Simulation summary

[RPBE on rescaled r²SCAN geometries] Cu (Fm-3m), cleavage through a sheet of Ca on Cu sites in the (111) plane, 4.52 Ca per nm² or 1 per 4 primitive cells of the plane, neutral cell, cut between atomic planes 2.06 Å apart (remark: not checked against measurements): change in unrelaxed cleavage energy per Ca atom with respect to the pristine crystal = -0.65 eV, ideal cleavage strength (rigid separation, estimated at the opening where the r2SCAN stress peaks) = 13.3 GPa, peak traction change Δσ_max/σ_max,0 relative to the pure crystal (estimated at the r²SCAN peak opening) = -23.5 %